Crystal; Case; Functional; Remark; log10 of the net rate per site in s⁻¹ at 150 °C, ignoring competing reactions; log10 of the net rate per site in s⁻¹ at 250 °C, ignoring competing reactions; log10 of the net rate per site in s⁻¹ at 350 °C, ignoring competing reactions; log10 of the net rate per site in s⁻¹ at 450 °C, ignoring competing reactions
amorphous HfO2 with 6.7 OH per nm²; reaction Ru(acac)3 → Ru(acac)2* + acac* (Ru(acac)3 = tris(acetylacetonato)ruthenium), 2.39 nm² cell, gas at 10 Pa; transition-state theory on optB88-vdW//r2SCAN+rVV10; "r2SCAN+rVV10 missed its lab check on sticking probabilities; a higher saddle may lie on the way; a lower path may exist; one patch of a glass that a learned potential made; the product can fall back, so it assumes a further step that takes 1 s; the saddle covers only part of the step; with estimated vibrations"; -9.6; -9.1; -10.5; -11.4